Crystal, Symmetry, System, Method, Remark, Result, measured
HfZrO4, P-4m2, +0.5% biaxial strain in the (110) plane, GW (G0W0@PBE), -, calculated minimum direct band gap 5.881 eV, -
cubic carbon, "Fd-3m, cubic", -, PBE, without LO-TO splitting, highest phonon wavenumber at q = 0 (without LO–TO splitting) 1294 1/cm, "highest zone-centre phonon 1332 cm⁻¹ (diamond, single crystal, T2g, Raman)"
Ag5CuSn6, P-3m1, -, PBE+D3(BJ), doubtful: it includes the strain energy of another functional's geometry, formation energy 0.02 eV per atom, -
cubic cobalt monosilicide, "Fm-3m, cubic", -, r2SCAN, doubtful: it includes the strain energy of another functional's geometry, relative energy E_rel (reference: P213 structure) 771.2 meV/atom, -
hexagonal WAsBr, "P63mc, hexagonal", -, PBE+D3(BJ), -, lattice parameter along the a axis 3.252 Å; lattice parameter c 12.95 Å; crystallographic density Dx 9.482 g/cm3; mean nearest-neighbour (NN) spacing 2.570 Å, -
alpha-gallium(III) oxide, "R-3c, rhombohedral", "ε_[0001] = +2%, uniaxial", PBEsol, -, "hole eff. mass (directional harmonic avg.) 1.296 m₀; elastic strain energy 3.246 meV/atom; σ (uniaxial, tension positive) 5.615 GPa", -
rock salt lead telluride, "Fm-3m, cubic", -, PBEsol, -, lattice parameter along the a axis 6.444 Å; crystallographic density Dx 8.312 g/cm3; mean nearest-neighbour (NN) spacing 3.222 Å, "a = 6.468 Å (rocksalt, 300 K), density 8.16 g/cm³ (300 K)"
rutile HfO2, P42/mnm, -, PBEsol, -, crystallographic density Dx 9.397 g/cm3; mean nearest-neighbour (NN) spacing 2.079 Å; lattice parameter along the a axis 4.818 Å; lattice parameter c 3.204 Å; Hf-site bond length averaged over the 6 nearest neighbours 2.080 Å, "HfO2 (tetragonal, P42/nmc): density 10 g/cm³"
hexagonal AgAl4, "P-6m2, hexagonal", +1% isotropic strain within the (11-20) plane, PBEsol, -, volume per atom 16.4 Å3/atom, -
tetragonal BaSrZr2O6, "P4/mmm, tetragonal", -, PBE0@PBE, -, calculated energy band gap 5.84 eV, -
hexagonal TiPdGe, "P-62m, hexagonal", "-3% biaxial strain in (0001), no Poisson relaxation", SevenNet-0 (machine-learned potential), -, elastic strain energy 26.62 meV/atom; mean in-plane normal stress in the tension-positive convention -9.591 GPa, -
monoclinic SnGe7, "Cm, monoclinic", at 2 GPa, PBE, -, lattice parameter along the a axis 13.63 Å; length of lattice vector b 4.108 Å; lattice parameter c 7.131 Å; crystallographic density Dx 5.297 g/cm3; mean nearest-neighbour (NN) spacing 2.486 Å; smallest first-neighbour distance of tin 2.597 Å, -
monoclinic MnFeB2, "P21/m, monoclinic", -, LAK, -, mean density of states in a window of roughly ±0.2 eV centred on EF 0.387 states/eV per atom; spin polarization near EF -3.26 %; highest spin magnetic moment among all atomic sites 2.393 Bohr magnetons, -
rhombohedral Li2TaNbO6, "R-3, rhombohedral", -, PBEsol, -, hole eff. mass (directional harmonic avg.) 1.706 m₀, -
hexagonal close-packed iridium, -, -, r2SCAN, -, Debye temperature from elastic constants 362.8 K, "Ir (cubic, Fm-3m): Debye temperature 420 K"
antifluorite magnesium plumbide, -, "ε_[001] = +1.5%, uniaxial", PBEsol, -, "mean density of states in a window of roughly ±0.2 eV centred on EF 0.103 states/eV per atom; elastic strain energy 0.837 meV/atom; σ (uniaxial, tension positive) 0.721 GPa", -